DFT results

When CaInAsO in P63mc is calculated with r2SCAN meta-GGA, the lowest ω_opt(Γ) (< 0 if imaginary) is 49.48 cm⁻¹.
When YScIn2N4 in R-3m (at 5 GPa) is calculated with DFT (PBEsol), the mean atomic volume is 12.3 Å^3/atom.
When Br₂Cl₄K₂Mn in I4/mmm, no. 139 (+2.4% biaxial strain in the (001) plane) is calculated with EV93, the magnetic moment per atom is 0.33 μB/atom.
We ran SOGGA11 on CsF₄O₂OsRb in Cm, no. 8 (-3% biaxial strain in the (001) plane) and found that its calculated E_g (direct) is 1.442 eV.
When alpha-B in R-3m (at 2.5 GPa) is calculated with r2SCAN meta-GGA, the change in cell volume is -1.138 %.
When ordered In₀.₂₅Al₀.₇₅N in Pm, no. 6 is calculated with DFT (PBEsol), the calculated E_g (direct) is 2.073 eV.
When ordered InTe₀.₅Se₀.₅ in Cm, no. 8 is calculated with rev-vdW-DF2 (remark: doubtful: it includes the strain energy of another functional's geometry), the excess enthalpy over a mechanical mixture of R3m InSe and R3m InTe is 7.572 meV atom⁻¹.
When BaCrO₆SrTa in F-43m, no. 216 (at 8 GPa) is calculated with DFT (PBEsol) (remark: not the ground state; without LO-TO splitting), the maximum zone-center phonon frequency (no LO-TO splitting) is 856 cm⁻¹.